Simulation summary

1. ZrTi2N3 in P-3m1: optB88-vdW formation energy -1.97 eV/atom
2. IrRh2Co3 in Cm: r²SCAN (remark: doubtful: it includes the strain energy of another functional's geometry) formation energy 0.02 eV/atom
3. KAl2TaO6 in P4mm: MACE-MPA-0 (machine-learned potential) formation energy -2.50 eV/atom
4. ordered Sn0.5Ge0.25Si0.25Se2 in Cmm2: revPBE (remark: doubtful: it includes the strain energy of another functional's geometry) formation energy 0.03 eV/atom
5. Sc5InN6 in C2/m: vdW-DF (remark: doubtful: it includes the strain energy of another functional's geometry) formation energy -1.79 eV/atom
6. GeSi5C5Sn in P3m1: LDA (remark: doubtful: it includes the strain energy of another functional's geometry) formation energy 0.21 eV/atom
7. HfCSe4 in C2/m: PBEsol formation energy -0.05 eV/atom
8. Hf2MoN3 in P-3m1: PET-OMAD-S (machine-learned potential) formation energy -1.39 eV/atom
9. Hf3C2 in P6_3/mmc: PET-MAD-S 1.6 (machine-learned potential) formation energy -0.80 eV/atom
10. PbSnO3 (lead metastannate) in Amm2: PBE formation energy -1.35 eV/atom
11. InGe2TaO6 in P4/mmm: PBEsol formation energy -1.51 eV/atom
12. CuSbTe2 (copper antimony ditelluride) in R-3m: SevenNet-0 (machine-learned potential) formation energy -0.05 eV/atom
13. ScTaO4 (scandium tantalate) in Pc: LDA (remark: doubtful: it includes the strain energy of another functional's geometry) formation energy -3.57 eV/atom
14. AsPN2I4 in Cm: PBE+D3(BJ) formation energy -0.06 eV/atom
15. YSc2Ga3N6 in C2: PET-OMat-S (machine-learned potential) formation energy -0.90 eV/atom
16. ordered Ga0.25Sc0.75N in P-43m: PBE formation energy -1.25 eV/atom
17. PbGe3 in P-6m2: PBEsol formation energy 0.18 eV/atom
18. ordered Cs0.5Rb0.5PbF3 in P4/mmm: PET-MAD-S 1.6 (machine-learned potential) formation energy -2.70 eV/atom
19. ZrCd3 in I4/mmm: r²SCAN formation energy -0.09 eV/atom
20. ordered CdS0.25Se0.5Te0.25 in Pm: r²SCAN formation energy -0.69 eV/atom
21. Heusler VNi2Sn in Fm-3m: WC (remark: doubtful: it includes the strain energy of another functional's geometry) formation energy -0.16 eV/atom
22. AuBiF4 in Cmmm: LDA (remark: doubtful: it relaxed to a cell whose proportions differ from the given one's by over 8%) formation energy -1.63 eV/atom
23. Zn2InAlO5 in P63/mmc: MACE-MPA-0 (machine-learned potential) formation energy -2.04 eV/atom
24. Fe3AlO6 in R3: PBE formation energy -1.67 eV/atom